PBEsol run on CaVCrO4 (space group #74) (remark: doubtful) finished: mean density of states in a window of roughly ±0.4 eV centred on E_F = 0.390 states/eV per atom, spin polarisation in the vicinity of the Fermi level = -98.44 %
PBEsol run on TiTaNb2Ir8 (space group #160), lattice parameters set to TiTaNb2Co8 values finished: mean density of states in a window of roughly ±0.4 eV centred on E_F = 0.835 states/eV per atom
PBE run on FeMo2 (space group #164), ordered, space group P-3m1, 67% unlike pairs finished: mean density of states in a window of roughly ±0.4 eV centred on E_F = 0.931 states/eV per atom, spin polarisation in the vicinity of the Fermi level = 23.09 %, maximum local spin moment = 2.055 Bohr magnetons
PBEsol run on Hf2TiVO8 (space group #3), +2.4% strain applied along the [010] axis (remark: doubtful) finished: mean density of states in a window of roughly ±0.4 eV centred on E_F = 0.277 states/eV per atom, spin polarisation in the vicinity of the Fermi level = 97.23 %
LAK run on Nb2TiTaO8 (space group #47), lattice parameters set to Nb2TiVO8 values finished: mean density of states in a window of roughly ±0.4 eV centred on E_F = 0.490 states/eV per atom
PBEsol run on Ta4WZrC6 (space group P3m1) finished: mean density of states in a window of roughly ±0.4 eV centred on E_F = 0.312 states/eV per atom
vdW-DF-cx run on Fe2CrO4 (space group Imma) finished: mean density of states in a window of roughly ±0.4 eV centred on E_F = 0.635 states/eV per atom, spin polarisation in the vicinity of the Fermi level = -14.95 %, maximum local spin moment = 3.542 Bohr magnetons
PBEsol run on Ti2TaMoSe8 (space group Pmm2), -1.2% biaxial strain in the (010) plane finished: mean density of states in a window of roughly ±0.4 eV centred on E_F = 0.487 states/eV per atom